Calculated properties

Crystal; Symmetry; Case; Theory; Result
Mg3Ag2Ga4Al2; P-3m1, trigonal; -; r2SCAN; "electrons per atom (filled shells, Al 3p) 1.9; band centre from the Fermi level (filled shells, Al 3p) -3.97 eV"
TiIrZn; P-3m1; -; r2SCAN; bulk modulus 193 GPa
Y5CoIn2; Pbam, orthorhombic; -; r2SCAN; "quadrupole coupling size (In) 211 MHz; highest NQR line (In) 35.2 MHz"
CuZnP2O7; P21/c, monoclinic; -; r²SCAN+U; "quadrupole coupling size (Zn) 14.0 MHz; highest NQR line (Zn) 4.15 MHz"
CaCuSb2; P4/nmm; -; r2SCAN; "absorption of a small sphere in water (400 to 700 nm) 23 μm²/μm³; absorption of a small sphere in water (700 to 1350 nm) 6.4 μm²/μm³"
Sc4BBr2Cl3; C2/m, monoclinic; -; r2SCAN; "mean Bader basin volume (Sc) 11.4 Å³; mean Bader basin volume (B) 22.1 Å³; mean Bader basin volume (Br) 31.9 Å³; mean Bader basin volume (Cl) 28.9 Å³"
KVP2S7; C2, monoclinic; -; r2SCAN; "elastic constant (C11) 77.3 GPa; elastic constant (C12) 14.2 GPa; elastic constant (C13) 8.1 GPa; elastic constant (C22) 50.1 GPa; elastic constant (C23) 5.5 GPa; elastic constant (C33) 23.2 GPa"
Y2FeIrGa4; Amm2, orthorhombic; Ir-193 Mossbauer data; r2SCAN; isomer shift against Ir metal (Ir) 0.20 mm/s
Sr4ZnGa2; I4/mmm, tetragonal; -; r2SCAN; "mean Bader basin volume (Sr) 24.1 Å³; mean Bader basin volume (Zn) 43.5 Å³; mean Bader basin volume (Ga) 47.0 Å³"
Rb2NaTlP2; Ibam; -; r2SCAN; r2SCAN gap without the coupling 1.02 eV
Tl2MnZr2Se6; C2/m; -; r²SCAN+rVV10; "electrons per atom (filled shells, Se 4p) 4.7; band centre from the valence band top (filled shells, Se 4p) -2.71 eV"
Y3Mg3Au2Al; P-62m; -; r2SCAN; "nearest neighbours (Mg–Al) 2.80 Å; nearest neighbours (Mg–Au) 2.92 Å; nearest neighbours (Y–Au) 3.08 Å"
RuAsP; Pmn21; -; r2SCAN; "electrons per atom (filled shells, P 3p) 3.3; band centre from the valence band top (filled shells, P 3p) -3.62 eV"
Ca3Pd4Si4; I-43m, cubic; -; r2SCAN; "mean Bader basin volume (Ca) 14.4 Å³; mean Bader basin volume (Pd) 23.1 Å³; mean Bader basin volume (Si) 19.6 Å³"
ScFe6P4; P-6m2, hexagonal; -; r2SCAN; "field gradient Vzz (Sc) -1.63 ×10²¹ V/m²; field gradient's asymmetry (Sc) 0.06; quadrupole coupling size (Sc) 8.67 MHz; highest NQR line (Sc) 1.86 MHz"
Fr2Ag2TiSe4; C222; -; r²SCAN+rVV10; "electron density of states mass 0.91 m_e; effective density of conduction states at 300 K 2.2e+19 per cm³; distance to the next conduction band 0.32 eV; hole mass 0.85 m_e; hole density of states mass 2.1 m_e; effective density of valence states at 300 K 7.9e+19 per cm³"